Simulation summary

ordered GaAs₀.₂₅P₀.₇₅ in P4̄3m by AMSET (on r2SCAN's bands) -> electron drift mobility in the PV cell 505.4 cm²/(V s), hole mobility μ_p in the solar cell 258.8 cm²/(V s)
Fe3WO6 in R-3 by r2SCAN+U -> crystallographic density D_x 6.50 g/cm3, E_compound − E_competing phases 53 meV per atom
GeMo₂O₇ in C2 by r2SCAN+rVV10 -> E_form -1.91 eV/atom
CuMoN2 in P63/mmc by r2SCAN -> E_form -0.13 eV/atom
phosphorus pentoxide (P₂O₅) in Pmn2₁ by HSE06 -> computed band gap 7.13 eV [measured: P2O5 (amorphous): optical gap = 8.6 eV (UV absorption edge)]
Rh₂PtSe₅ in R3̄m by r2SCAN+rVV10 -> crystallographic density D_x 8.10 g/cm3, E_compound − E_competing phases 231 meV per atom, cohesive energy E_c 4.17 eV/atom, D(E_F) 0.50 per eV per atom
Zn₂VHf in P4̄m2 by r2SCAN -> site magnetic moment (max.) 1.51 μ_B, magnetic polarization J 0.15 T, abs((N_↑ − N_↓)/(N_↑ + N_↓)) at E_F 2 %
Pd₁₂NiLi₇B₄ in R3 by r2SCAN -> volume per atom 12.9 Å^3/atom
Ba₂PI in R3̄m by r2SCAN -> E_form -1.71 eV/atom
IrSc₂O₅ in P1̄ by r2SCAN (remark: the magnetic order is undecided) -> site magnetic moment (max.) 0.45 μ_B, magnetic polarization J 0.12 T, abs((N_↑ − N_↓)/(N_↑ + N_↓)) at E_F 100 %, lowest energy among non-FM spin configurations, referenced to FM 0.0 meV per magnetic atom
ZrMnN₂ in P3m1 by r2SCAN -> incompressibility 177 GPa
Tc₂MoZn₂N₆ in Cm by r2SCAN -> modulus of elasticity in shear 90 GPa, E-modulus 240 GPa